Computed values

rhombohedral perovskite CsGeI3 | DFT-r2SCAN | Kurtz–Perry effective second-harmonic generation coefficient d_KP 111 pm/V | maximum second-order NLO coefficient d for co-polarized fundamental and SH waves 157 pm/V | Miller δ 0.565 pm/V
Bi14Mo5O36 [C2] | DFT-r2SCAN | Kurtz–Perry effective second-harmonic generation coefficient d_KP 1.21 pm/V | maximum second-order NLO coefficient d for co-polarized fundamental and SH waves 2.14 pm/V | Miller δ 0.015 pm/V
Y2VO4(AsO4) [I-4m2] | DFT-r2SCAN | Kurtz–Perry effective second-harmonic generation coefficient d_KP 0.88 pm/V | maximum second-order NLO coefficient d for co-polarized fundamental and SH waves 1.20 pm/V | Miller δ 0.047 pm/V
C5H9LuN2O8 [C2221] | DFT-r2SCAN | Kurtz–Perry effective second-harmonic generation coefficient d_KP 0.26 pm/V | maximum second-order NLO coefficient d for co-polarized fundamental and SH waves 0.35 pm/V | Miller δ 0.072 pm/V